DFT results

1. VWMo (I4mm): PBEsol with spin–orbit coupling resistivity rise at 300 K 0.39 % per K, resistivity at 77 K 0.42 μΩ cm, resistivity of 8nm wire along best of three axes at 300 K 15 μΩ cm, current weighted mean free path at 300 K 22 nm, Drude lifetime at 300 K 25 fs, electronic thermal conductivity by Wiedemann Franz at 300 K 180 W/(m K)
2. Ba3Nb2O7 (I4/mmm): r2SCAN resistivity rise at 300 K 0.47 % per K, resistivity at 77 K 1.4 μΩ cm, resistivity of 8nm wire along best of three axes at 300 K 24 μΩ cm, current weighted mean free path at 300 K 12 nm, Drude lifetime at 300 K 22 fs, electronic thermal conductivity by Wiedemann Franz at 300 K 36 W/(m K)
3. yttrium tritelluride (Cmcm): PBEsol with spin–orbit coupling resistivity rise at 300 K 0.35 % per K, resistivity at 77 K 3.4 μΩ cm, resistivity of 8nm wire along best of three axes at 300 K 29 μΩ cm, current weighted mean free path at 300 K 11 nm, Drude lifetime at 300 K 8.5 fs, electronic thermal conductivity by Wiedemann Franz at 300 K 41 W/(m K)
4. Y4Pd3Cu (Pmm2): r2SCAN resistivity rise at 300 K 0.35 % per K, resistivity at 77 K 4.2 μΩ cm, resistivity of 8nm wire along best of three axes at 300 K 25 μΩ cm, current weighted mean free path at 300 K 7.2 nm, Drude lifetime at 300 K 13 fs, electronic thermal conductivity by Wiedemann Franz at 300 K 34 W/(m K)
5. LaMgPt4 (F-43m): r2SCAN resistivity rise at 300 K 0.34 % per K, resistivity at 77 K 7.5 μΩ cm, resistivity of 8nm wire along best of three axes at 300 K 54 μΩ cm, current weighted mean free path at 300 K 4.8 nm, Drude lifetime at 300 K 7.7 fs, electronic thermal conductivity by Wiedemann Franz at 300 K 22 W/(m K)
6. Ca4PtZn3 (Pmm2): PBEsol with spin–orbit coupling resistivity rise at 300 K 0.35 % per K, resistivity at 77 K 5.8 μΩ cm, resistivity of 8nm wire along best of three axes at 300 K 27 μΩ cm, current weighted mean free path at 300 K 6.5 nm, Drude lifetime at 300 K 12 fs, electronic thermal conductivity by Wiedemann Franz at 300 K 24 W/(m K)
7. La2MgNi2 (P4/mbm): r2SCAN resistivity rise at 300 K 0.34 % per K, resistivity at 77 K 15 μΩ cm, resistivity of 8nm wire along best of three axes at 300 K 70 μΩ cm, current weighted mean free path at 300 K 2.8 nm, Drude lifetime at 300 K 6.6 fs, electronic thermal conductivity by Wiedemann Franz at 300 K 11 W/(m K)
8. Sc2Pt (Pnma): PBEsol with spin–orbit coupling resistivity rise at 300 K 0.36 % per K, resistivity at 77 K 29 μΩ cm, resistivity of 8nm wire along best of three axes at 300 K 140 μΩ cm, current weighted mean free path at 300 K 1.7 nm, Drude lifetime at 300 K 8.8 fs, electronic thermal conductivity by Wiedemann Franz at 300 K 4.5 W/(m K)
9. ScNiSi (Pnma): r2SCAN resistivity rise at 300 K 0.38 % per K, resistivity at 77 K 4.7 μΩ cm, resistivity of 8nm wire along best of three axes at 300 K 29 μΩ cm, current weighted mean free path at 300 K 5.3 nm, Drude lifetime at 300 K 12 fs, electronic thermal conductivity by Wiedemann Franz at 300 K 20 W/(m K)
10. YZnSn (P63/mmc): r2SCAN resistivity rise at 300 K 0.35 % per K, resistivity at 77 K 5.6 μΩ cm, resistivity of 8nm wire along best of three axes at 300 K 71 μΩ cm, current weighted mean free path at 300 K 18 nm, Drude lifetime at 300 K 31 fs, electronic thermal conductivity by Wiedemann Franz at 300 K 23 W/(m K)
11. Sc4RhGa12 (Im-3m): r2SCAN resistivity rise at 300 K 0.36 % per K, resistivity at 77 K 3.6 μΩ cm, resistivity of 8nm wire along best of three axes at 300 K 50 μΩ cm, current weighted mean free path at 300 K 9.6 nm, Drude lifetime at 300 K 13 fs, electronic thermal conductivity by Wiedemann Franz at 300 K 32 W/(m K)
12. Y3RhZn2 (Cmmm): r2SCAN resistivity rise at 300 K 0.35 % per K, resistivity at 77 K 7.9 μΩ cm, resistivity of 8nm wire along best of three axes at 300 K 58 μΩ cm, current weighted mean free path at 300 K 4.9 nm, Drude lifetime at 300 K 10 fs, electronic thermal conductivity by Wiedemann Franz at 300 K 18 W/(m K)
13. TbIr3B2 (P6/mmm): r2SCAN resistivity rise at 300 K 0.36 % per K, resistivity at 77 K 9.8 μΩ cm, resistivity of 8nm wire along best of three axes at 300 K 34 μΩ cm, current weighted mean free path at 300 K 4.5 nm, Drude lifetime at 300 K 5.3 fs, electronic thermal conductivity by Wiedemann Franz at 300 K 15 W/(m K)
14. CaZn2 (P63/mmc): r2SCAN resistivity rise at 300 K 0.35 % per K, resistivity at 77 K 4.3 μΩ cm, resistivity of 8nm wire along best of three axes at 300 K 33 μΩ cm, current weighted mean free path at 300 K 6.9 nm, Drude lifetime at 300 K 9.5 fs, electronic thermal conductivity by Wiedemann Franz at 300 K 31 W/(m K)
15. C15 ZrW2: r2SCAN resistivity rise at 300 K 0.36 % per K, resistivity at 77 K 1.6 μΩ cm, resistivity of 8nm wire along best of three axes at 300 K 31 μΩ cm, current weighted mean free path at 300 K 16 nm, Drude lifetime at 300 K 20 fs, electronic thermal conductivity by Wiedemann Franz at 300 K 64 W/(m K)
16. La2Y2Rh3 (I213): r2SCAN resistivity rise at 300 K 0.34 % per K, resistivity at 77 K 30 μΩ cm, resistivity of 8nm wire along best of three axes at 300 K 160 μΩ cm, current weighted mean free path at 300 K 2.3 nm, Drude lifetime at 300 K 6.3 fs, electronic thermal conductivity by Wiedemann Franz at 300 K 5.6 W/(m K)
17. BaNi2P4 (Immm): r2SCAN resistivity rise at 300 K 0.41 % per K, resistivity at 77 K 2.4 μΩ cm, resistivity of 8nm wire along best of three axes at 300 K 28 μΩ cm, current weighted mean free path at 300 K 11 nm, Drude lifetime at 300 K 18 fs, electronic thermal conductivity by Wiedemann Franz at 300 K 33 W/(m K)
18. SrAu5 (P6/mmm): PBEsol with spin–orbit coupling resistivity rise at 300 K 0.34 % per K, resistivity at 77 K 3.6 μΩ cm, resistivity of 8nm wire along best of three axes at 300 K 19 μΩ cm, current weighted mean free path at 300 K 10 nm, Drude lifetime at 300 K 12 fs, electronic thermal conductivity by Wiedemann Franz at 300 K 46 W/(m K)
19. Co2Al9 (P21/c): r2SCAN resistivity rise at 300 K 0.40 % per K, resistivity at 77 K 2.6 μΩ cm, resistivity of 8nm wire along best of three axes at 300 K 42 μΩ cm, current weighted mean free path at 300 K 10 nm, Drude lifetime at 300 K 18 fs, electronic thermal conductivity by Wiedemann Franz at 300 K 26 W/(m K)
20. LaCu2GaSi (P4/nmm): r2SCAN resistivity rise at 300 K 0.36 % per K, resistivity at 77 K 2.9 μΩ cm, resistivity of 8nm wire along best of three axes at 300 K 31 μΩ cm, current weighted mean free path at 300 K 8.5 nm, Drude lifetime at 300 K 11 fs, electronic thermal conductivity by Wiedemann Franz at 300 K 42 W/(m K)
21. La3Mg2Ag3In (Amm2): r2SCAN resistivity rise at 300 K 0.34 % per K, resistivity at 77 K 19 μΩ cm, resistivity of 8nm wire along best of three axes at 300 K 60 μΩ cm, current weighted mean free path at 300 K 2.3 nm, Drude lifetime at 300 K 6.2 fs, electronic thermal conductivity by Wiedemann Franz at 300 K 8.4 W/(m K)
22. Au2HfIn (Fm-3m): r2SCAN resistivity rise at 300 K 0.34 % per K, resistivity at 77 K 4.4 μΩ cm, resistivity of 8nm wire along best of three axes at 300 K 32 μΩ cm, current weighted mean free path at 300 K 7.6 nm, Drude lifetime at 300 K 7.9 fs, electronic thermal conductivity by Wiedemann Franz at 300 K 39 W/(m K)
23. TiP (P63/mmc): r2SCAN resistivity rise at 300 K 0.41 % per K, resistivity at 77 K 2.1 μΩ cm, resistivity of 8nm wire along best of three axes at 300 K 43 μΩ cm, current weighted mean free path at 300 K 8.5 nm, Drude lifetime at 300 K 22 fs, electronic thermal conductivity by Wiedemann Franz at 300 K 27 W/(m K)
24. Sm2Pd2Cd (P4/mbm): r2SCAN resistivity rise at 300 K 0.34 % per K, resistivity at 77 K 9.0 μΩ cm, resistivity of 8nm wire along best of three axes at 300 K 50 μΩ cm, current weighted mean free path at 300 K 4.6 nm, Drude lifetime at 300 K 8.1 fs, electronic thermal conductivity by Wiedemann Franz at 300 K 17 W/(m K)
25. L12 ScRh3: r2SCAN resistivity rise at 300 K 0.36 % per K, resistivity at 77 K 2.1 μΩ cm, resistivity of 8nm wire along best of three axes at 300 K 25 μΩ cm, current weighted mean free path at 300 K 6.6 nm, Drude lifetime at 300 K 9.7 fs, electronic thermal conductivity by Wiedemann Franz at 300 K 52 W/(m K)
26. ZrGa (I41/amd): r2SCAN resistivity rise at 300 K 0.36 % per K, resistivity at 77 K 4.9 μΩ cm, resistivity of 8nm wire along best of three axes at 300 K 43 μΩ cm, current weighted mean free path at 300 K 6.7 nm, Drude lifetime at 300 K 14 fs, electronic thermal conductivity by Wiedemann Franz at 300 K 23 W/(m K)
27. TiTaC2 (P4/mmm): r2SCAN resistivity rise at 300 K 0.46 % per K, resistivity at 77 K 1.4 μΩ cm, resistivity of 8nm wire along best of three axes at 300 K 19 μΩ cm, current weighted mean free path at 300 K 6.6 nm, Drude lifetime at 300 K 8.0 fs, electronic thermal conductivity by Wiedemann Franz at 300 K 49 W/(m K)
28. SrPtSb (P-6m2): r2SCAN resistivity rise at 300 K 0.34 % per K, resistivity at 77 K 5.6 μΩ cm, resistivity of 8nm wire along best of three axes at 300 K 28 μΩ cm, current weighted mean free path at 300 K 6.4 nm, Drude lifetime at 300 K 8.4 fs, electronic thermal conductivity by Wiedemann Franz at 300 K 29 W/(m K)
29. HP-LaPdSn: r2SCAN resistivity rise at 300 K 0.34 % per K, resistivity at 77 K 9.6 μΩ cm, resistivity of 8nm wire along best of three axes at 300 K 40 μΩ cm, current weighted mean free path at 300 K 12 nm, Drude lifetime at 300 K 24 fs, electronic thermal conductivity by Wiedemann Franz at 300 K 16 W/(m K)
30. Sr3Pd7B2 (R-3m): r2SCAN resistivity rise at 300 K 0.39 % per K, resistivity at 77 K 3.4 μΩ cm, resistivity of 8nm wire along best of three axes at 300 K 32 μΩ cm, current weighted mean free path at 300 K 16 nm, Drude lifetime at 300 K 29 fs, electronic thermal conductivity by Wiedemann Franz at 300 K 33 W/(m K)
31. LuNi2B2C (I4/mmm): r2SCAN resistivity rise at 300 K 0.41 % per K, resistivity at 77 K 5.3 μΩ cm, resistivity of 8nm wire along best of three axes at 300 K 51 μΩ cm, current weighted mean free path at 300 K 3.0 nm, Drude lifetime at 300 K 5.1 fs, electronic thermal conductivity by Wiedemann Franz at 300 K 18 W/(m K)
32. YMg2ZrAu4 (P4/mmm): r2SCAN resistivity rise at 300 K 0.34 % per K, resistivity at 77 K 5.7 μΩ cm, resistivity of 8nm wire along best of three axes at 300 K 29 μΩ cm, current weighted mean free path at 300 K 4.8 nm, Drude lifetime at 300 K 6.2 fs, electronic thermal conductivity by Wiedemann Franz at 300 K 29 W/(m K)